Within PET-MAD-S 1.6 (machine-learned potential), Nb4Pd (Fmmm) is found to have a volume per atom of 17.4 A^3/atom.
Within HISS, Ba<sub>3</sub>Mg<sub>3</sub>AsN<sub>2</sub>H<sub>3</sub> (R3) is found to have a volume per atom of 18.7 A^3/atom.
Within r2SCAN+rVV10, MoAgNi<sub>2</sub> (I-4m2) is found to have a volume per atom of 13.1 A^3/atom.
SrCoIn<sub>2</sub> (Cmcm) was studied in hybrid DFT (HSE06), where its volume per atom equals 23.4 A^3/atom.
Within PBEsol+D3(BJ), Ca3AlO (Pm-3m) is found to have a volume per atom of 21.0 A^3/atom.
Within vdW-DF3-opt2, Al<sub>6</sub>P<sub>2</sub>AsSb<sub>3</sub> (P3m1) (-1.5% (11-20) biaxial strain) is found to have a volume per atom of 24.8 A^3/atom.
Within DFT (PBEsol), CsClF6 (R-3m) (+2% uniaxial strain along [11-20]) (remark: doubtful: two programs disagree under PBEsol) is found to have a volume per atom of 18.5 A^3/atom.
Within PET-OMat-S (machine-learned potential), TiCu<sub>2</sub>Ir (Fm-3m) is found to have a volume per atom of 13.6 A^3/atom.